1. Hf2ZrTiO8 [C2/m], (001) plane strained biaxially by -1.5%: PBE strain energy 5.469 meV/atom, average of the two in-plane principal stresses (tension taken as positive) -4.592 GPa
2. 3C-SiC [F-43m], +3% uniaxial strain along [110]: PET-MAD-S 1.6 (machine-learned potential) strain energy 11.89 meV/atom, uniaxial tensile stress (negative in compression) 12.03 GPa
3. Ti3TaSi4 [Pmmm], -3.6% [001] uniaxial strain, lateral dimensions fixed: MACE-MPA-0 (machine-learned potential) strain energy 16.82 meV/atom, uniaxial tensile stress (negative in compression) -10.51 GPa
4. InGa2P3 [I-4m2], (110) plane strained biaxially by +0.75%: PET-OMat-S (machine-learned potential) strain energy 0.913 meV/atom, average of the two in-plane principal stresses (tension taken as positive) 0.834 GPa
5. Au3Cu3Sn2 [P-6m2], -1% biaxial strain in the (0001) plane: PET-OMat-S (machine-learned potential) strain energy 0.703 meV/atom, average of the two in-plane principal stresses (tension taken as positive) -0.678 GPa
6. TaNbO5 [Pmn2_1], +1.5% uniaxial deformation along [001]: PBEsol strain energy 2.059 meV/atom, uniaxial tensile stress (negative in compression) 3.284 GPa
7. In5AlAs6 [Cm], -1.5% uniaxial deformation along [100]: PBE strain energy 1.545 meV/atom, uniaxial tensile stress (negative in compression) -1.153 GPa
8. TiTaW2 [P-3m1], +1% uniaxial deformation along [11-20]: EAM (force field) strain energy 1.403 meV/atom, uniaxial tensile stress (negative in compression) 2.695 GPa
9. bcc Fe [Im-3m], +3% biaxial strain in the (001) plane, other dimensions held: PET-OMat-S (machine-learned potential) strain energy 18.34 meV/atom, average of the two in-plane principal stresses (tension taken as positive) 8.476 GPa
10. Cs3KRb2Cl3Br3 [Cmm2], +2.4% biaxial strain in the (010) plane: PET-OMat-S (machine-learned potential) strain energy 2.890 meV/atom, average of the two in-plane principal stresses (tension taken as positive) 0.497 GPa
11. Ga4TeSe2S [P3m1], -0.5% uniaxial strain along [11-20]: SevenNet-l3i5+D3(BJ) (machine-learned potential) strain energy 0.098 meV/atom, uniaxial tensile stress (negative in compression) -0.245 GPa
12. half-Heusler ZrNiSn [F-43m], -1% biaxial strain in the (001) plane: PET-MAD-S 1.6 (machine-learned potential) strain energy 3.248 meV/atom, average of the two in-plane principal stresses (tension taken as positive) -2.752 GPa